{"compound": "Ru2PtNi", "space_group": "R3m", "method": "SevenNet-0 (machine-learned potential)", "mean atomic volume [Å³/atom]": 13}